DFT results

Ca5Te4Se (space group I4/m, #87); SCAN; calculated minimum direct band gap: 2.52 eV
YInMo3O8 (space group R-3m, #166); r²SCAN+rVV10; calculated minimum direct band gap: 0.54 eV
PdTeO4 (space group P2/m, #10); HSE06; calculated minimum direct band gap: 2.11 eV
Li6LaAs3 (space group R3m); r²SCANh; calculated minimum direct band gap: 2.54 eV; calculated band gap including spin-orbit coupling: 1.73 eV; ρ: 3.59 g cm⁻³; signed distance to the hull of all other phases (positive above): 27 meV/atom
Ba3CaGeN4 (space group P-1); r²SCAN; calculated minimum direct band gap: 1.82 eV
BCN (space group P-3m1, #164); r²SCAN; calculated minimum direct band gap: 2.05 eV
BiMoO3 (space group R3c, #161); r²SCAN+U; calculated minimum direct band gap: 2.17 eV
ZnSnP2 (space group P-4m2, #115); HSE06; calculated minimum direct band gap: 1.35 eV; calculated band gap including spin-orbit coupling: 1.27 eV; vs experiment: ZnSnP2 (I-42d): band gap = 1.66 eV
FeHSe2 (space group Pca21, #29); r²SCAN; calculated minimum direct band gap: 0.74 eV
Cs10MoAs14O3SI2 (space group P1, #1); HSE06; calculated minimum direct band gap: 1.34 eV; calculated band gap including spin-orbit coupling: 1.27 eV
MgSc2ZrO6 (space group Ibca); HSE06; calculated minimum direct band gap: 5.32 eV; calculated band gap including spin-orbit coupling: 5.28 eV
Bi2TeSe6 (space group P21, #4); r²SCAN+rVV10; calculated minimum direct band gap: 0.75 eV
FeF3 (space group I-4, #82); r²SCANh; calculated minimum direct band gap: 2.38 eV; ρ: 2.84 g cm⁻³; signed distance to the hull of all other phases (positive above): 278 meV/atom; vs experiment: FeF3 (hexagonal): density = 3.52 g/cm³
AgBiTe2 (space group Fd-3m, #227), no spin; r²SCAN+rVV10; calculated minimum direct band gap: 0.92 eV; vs experiment: AgBiTe2 (rocksalt (B1), Fm-3m): band gap = 0.3 eV
NiFeO(PO4) (space group Pnma, #62); r²SCAN+U; calculated minimum direct band gap: 2.51 eV
Ba5TeS4 (space group I4/m); HSE06; calculated minimum direct band gap: 2.71 eV
CaFe2O4 (space group P21); HSE06; calculated minimum direct band gap: 4.62 eV; ρ: 3.61 g cm⁻³; signed distance to the hull of all other phases (positive above): 6 meV/atom; vs experiment: CaFe2O4 (Pnma): band gap = 1.9 eV (p-type), density = 4.68 g/cm³
Cs3Hg2SnBi (space group P21/m, #11); HSE06; calculated minimum direct band gap: 0.91 eV; calculated band gap including spin-orbit coupling: 0.90 eV
BaZrSe3 (space group Pnma, #62); r²SCAN+rVV10; calculated minimum direct band gap: 1.00 eV
CdCr2Te4 (space group Fd-3m, #227); HSE06; calculated minimum direct band gap: 0.77 eV
Ba2InPaO6 (space group I4/m, #87); r²SCANh; calculated minimum direct band gap: 4.73 eV; calculated band gap including spin-orbit coupling: 4.40 eV; ρ: 7.49 g cm⁻³; signed distance to the hull of all other phases (positive above): -66 meV/atom
In2SbTe2 (space group R-3m, #166); r²SCAN+rVV10; calculated minimum direct band gap: 0.30 eV
Ni2FeCrO5 (space group C2/m, #12); r²SCAN+U; calculated minimum direct band gap: 1.92 eV
GaVO3 (space group C2/c, #15); r²SCAN+U; calculated minimum direct band gap: 1.58 eV